First-principles data

GeIrTe4 (C2/m, #12) by r2SCAN+rVV10 => mean Bader basin volume V_Bader of Ge 17.8 Å³, mean Bader basin volume V_Bader of Ir 20.3 Å³, mean Bader basin volume V_Bader of Te 29.2 Å³
YRh2Si2 (P4/nmm, #129) by r²SCAN => mean Bader basin volume V_Bader of Y 14.6 Å³, mean Bader basin volume V_Bader of Rh 20.5 Å³, mean Bader basin volume V_Bader of Si 13.2 Å³
iron(II) titanate (FeTiO3) (Cc, #9) by r2SCAN+U => mean Bader basin volume V_Bader of Fe 9.4 Å³, mean Bader basin volume V_Bader of Ti 7.0 Å³, mean Bader basin volume V_Bader of O 12.1 Å³
La14ScSn (P4/mmm, #123) by r²SCAN => mean Bader basin volume V_Bader of La 35.0 Å³, mean Bader basin volume V_Bader of Sc 27.1 Å³, mean Bader basin volume V_Bader of Sn 42.5 Å³
ordered In0.875Al0.125 (Fm-3m, #225) by r²SCAN => mean Bader basin volume V_Bader of In 25.5 Å³, mean Bader basin volume V_Bader of Al 22.4 Å³
Ba3(Te2O5)(TeO3)Br2 (Pnma, #62) by r²SCAN => mean Bader basin volume V_Bader of Ba 25.0 Å³, mean Bader basin volume V_Bader of Te 21.0 Å³, mean Bader basin volume V_Bader of Br 38.6 Å³, mean Bader basin volume V_Bader of O 16.5 Å³
TaNbIrPd (Pmmm, #47) by r²SCAN => mean Bader basin volume V_Bader of Ta 13.8 Å³, mean Bader basin volume V_Bader of Nb 13.3 Å³, mean Bader basin volume V_Bader of Ir 19.9 Å³, mean Bader basin volume V_Bader of Pd 16.6 Å³
Cs2PaSI5 (I4mm) by r2SCAN+rVV10 => mean Bader basin volume V_Bader of Cs 41.0 Å³, mean Bader basin volume V_Bader of Pa 20.5 Å³, mean Bader basin volume V_Bader of S 40.4 Å³, mean Bader basin volume V_Bader of I 49.7 Å³
ordered Mg1.5Zn1.5Pd (Cmcm, #63) by r²SCAN => mean Bader basin volume V_Bader of Mg 6.4 Å³, mean Bader basin volume V_Bader of Pd 26.0 Å³, mean Bader basin volume V_Bader of Zn 20.0 Å³
Sc5TiNi6 (Immm) by r²SCAN => mean Bader basin volume V_Bader of Sc 10.9 Å³, mean Bader basin volume V_Bader of Ti 10.3 Å³, mean Bader basin volume V_Bader of Ni 19.7 Å³
CuPdPtS4 (Imma, #74) by r²SCAN => mean Bader basin volume V_Bader of Cu 14.2 Å³, mean Bader basin volume V_Bader of Pd 14.6 Å³, mean Bader basin volume V_Bader of Pt 15.5 Å³, mean Bader basin volume V_Bader of S 20.0 Å³
Pd4Al3 (R-3, #148) by r²SCAN => mean Bader basin volume V_Bader of Pd 20.0 Å³, mean Bader basin volume V_Bader of Al 6.7 Å³